DFT results

- 4H-SiC, Mo_{Si} defect, 4H polytype, charge 0, spin 1, on the quasi-cubic site of Si, about C3v symmetry, nucleus: Si with 4 C at 1.86 to 1.89 Å, 3.12 Å from the atom with the most spin, mean of 9 alike: HSE06 hybrid DFT Voronoi atomic spin population ρ 0.018 electrons, site-projected net spin of s character (PAW sphere) 0.005 electrons, p-orbital spin population in the atom's PAW sphere 0.008 electrons
- diamond cubic Si, Be_{Si} defect, charge -1, spin 1/2, about Cs symmetry, nucleus: Si with 1 Be at 2.21 Å and 3 Si at 2.35 to 2.38 Å, 3.64 Å from the atom with the most spin, mean of 2 alike: DD-PBE0 on HSE06 geometries (remark: probably depends on the cell's size) Voronoi atomic spin population ρ 0.026 electrons
- HfZrO4 (Pc, #7), nearest-neighbor Mg_{Hf}–Vac_{O} pair, polar orthorhombic phase, Hf and Zr in alternate (001) planes, charge +1, spin 1/2, on the O site with 2 Hf and 1 Zr at a mean 2.11 Å, about C1 symmetry, nucleus: Hf with 7 O at 2.03 to 2.28 Å, 3.16 Å from the atom with the most spin: HSE06 hybrid DFT (remark: this charge is never the stable one) Voronoi atomic spin population ρ -0.004 electrons, d-orbital spin population in the atom's PAW sphere -0.003 electrons
- HfO2 (Pca2_1, #29), nearest-neighbor Ti_{Hf}–Vac_{O} pair, charge -2, spin 1, on the O site with 4 Hf at a mean 2.18 Å, about C1 symmetry, nucleus: Hf with 7 O at 2.05 to 2.23 Å, 3.5 Å from the atom with the most spin: DD-PBE0 on HSE06 geometries (remark: the electron may be partly the host's own) Voronoi atomic spin population ρ 0.004 electrons
- cubic Y2O3 (Ia-3), Zr on Y's site next to interstitial H, charge -1, spin 1/2, on the Y site with 6 O at a mean 2.28 Å, about C1 symmetry, nucleus: Y with 6 O at 2.25 to 2.35 Å, 3.78 Å from the atom with the most spin: r2SCAN on HSE06 geometries Voronoi atomic spin population ρ 0.065 electrons
- InGaZnO4 (P2/m, #10), nearest-neighbor W_{In}–Vac_{In} pair, Ga and Zn ordered in rows, charge -1, spin 1/2, on the In site with 6 O at a mean 2.19 Å and the In site with 6 O at a mean 2.19 Å, about C1 symmetry, nucleus: W with 6 O at 1.81 to 2.16 Å, part of the defect and with the most spin: PBEsol on HSE06 geometries (remark: sensitive to the k-mesh) Voronoi atomic spin population ρ 0.643 electrons
- zinc-blende GaP (F-43m, #216), Nb_{Ga} defect, charge +1, spin 1/2, about D2d symmetry, nucleus: Nb with 4 P at 2.42 Å, part of the defect and with the most spin: PBEsol on HSE06 geometries Voronoi atomic spin population ρ 0.722 electrons
- Ge-I, nearest-neighbor B_{Ge}–S_{Ge} pair, at the measured lattice, charge 0, spin 1/2, about Cs symmetry, nucleus: Ge with 4 Ge at 2.44 to 2.45 Å, 3.94 Å from the atom with the most spin, mean of 2 alike: r2SCAN on HSE06 geometries Voronoi atomic spin population ρ 0.027 electrons
- beta-Si3N4 (P63/m), Pd on Si's site, charge +1, spin 1/2, about Cs symmetry, nucleus: Si with 4 N at 1.71 to 1.75 Å, 3.13 Å from the atom with the most spin: DD-PBE0 on HSE06 geometries Voronoi atomic spin population ρ 0.002 electrons
- wurtzite AlN (P63mc), Ca on Al's site next to Ti on Al's site, charge +1, spin 1/2, about C1 symmetry, nucleus: Ti with 4 N at 1.85 to 1.93 Å, part of the defect, 4.76 Å from the atom with the most spin: r2SCAN on HSE06 geometries Voronoi atomic spin population ρ 0.000 electrons
- alpha-quartz SiO2 (P3_221, #154), nearest-neighbor Ga_{Si}–Mg_{Si} pair, charge 0, spin 1/2, about C1 symmetry, nucleus: Si with 4 O at 1.58 to 1.72 Å, 2.42 Å from the atom with the most spin: HSE06 hybrid DFT Voronoi atomic spin population ρ 0.002 electrons, site-projected net spin of s character (PAW sphere) -0.001 electrons, p-orbital spin population in the atom's PAW sphere -0.002 electrons, d-orbital spin population in the atom's PAW sphere 0.002 electrons
- zinc-blende GaAs (F-43m), Pd on Ga's site, charge 0, spin 3/2, about Td symmetry, nucleus: Ga with 4 As at 2.45 Å, 8.01 Å from the atom with the most spin, mean of 12 alike: r2SCAN on HSE06 geometries (remark: the ground state is unsure) Voronoi atomic spin population ρ 0.007 electrons